Compound  Space group  System  Method  Result
rhombohedral ZnNiO₂  R-3m, rhombohedral  temperature: 300  r2SCAN+U  4-phonon to total scattering rate ratio τ_4ph⁻¹/τ_tot⁻¹ for heat-carrying modes (phonon BTE, r2SCAN+U, 300 K) 10.5 %; MFP above which phonons contribute half of κL at 300 K from the Boltzmann transport equation with r²SCAN+U 34.6 nm; relative increase in r²SCAN+U κph at T = 300 K with isotope scattering switched off 2.2 %
Mg4NiO5  R-3m  temperature: 300  r2SCAN+U  4-phonon to total scattering rate ratio τ_4ph⁻¹/τ_tot⁻¹ for heat-carrying modes (phonon BTE, r2SCAN+U, 300 K) 8.1 %; MFP above which phonons contribute half of κL at 300 K from the Boltzmann transport equation with r²SCAN+U 18.0 nm
orthorhombic CuPdO₂  Pmmm, orthorhombic  temperature: 300  r2SCAN+U  4-phonon to total scattering rate ratio τ_4ph⁻¹/τ_tot⁻¹ for heat-carrying modes (phonon BTE, r2SCAN+U, 300 K) 9.7 %; MFP above which phonons contribute half of κL at 300 K from the Boltzmann transport equation with r²SCAN+U 85.3 nm; relative increase in r²SCAN+U κph at T = 300 K with isotope scattering switched off 7.0 %
tetragonal CrGeAsO₆  P4₂nm, tetragonal  temperature: 300  r2SCAN+U  4-phonon to total scattering rate ratio τ_4ph⁻¹/τ_tot⁻¹ for heat-carrying modes (phonon BTE, r2SCAN+U, 300 K) 2.8 %; MFP above which phonons contribute half of κL at 300 K from the Boltzmann transport equation with r²SCAN+U 100.3 nm; relative increase in r²SCAN+U κph at T = 300 K with isotope scattering switched off 2.7 %